DFT results

Formula & Case & Functional & Remark & Overall barrier for reaction and desorption, taken as the largest uphill energy difference from any earlier to any later state [eV] \\
\hline
α-cristobalite SiO$_{2}$(101) surface with 4.9 single silanol groups/nm² & reaction O-H* + TiCp(NMe2)3 → O-Ti(C5H5)(NMe2)2* + HNMe2 (first ligand exchange), slab area 1.63 nm² per cell & RPBE//r²SCAN+rVV10 & r2SCAN+rVV10 missed its lab check on barriers; a barrierless path may exist; a higher saddle may lie on the way; includes a rearrangement after desorption; the saddle covers only a later part of the step & 0.66 \\